Within r2SCAN on HSE06 geometries, the N–Si complex (N_O–Si_Zr) in monoclinic zirconia (space group #14) (charge +2, spin 1/2, on the O site with 3 Zr at a mean 2.09 Å, about C1 symmetry, nucleus: N with 1 O at 1.36 Å, 1 Si at 1.84 Å and 1 Zr at 2.24 Å, part of the defect and with the most spin) (remark: the sign means little, as η is near 1) is found to have a ¹⁴N nuclear quadrupole coupling constant of -5.11 MHz.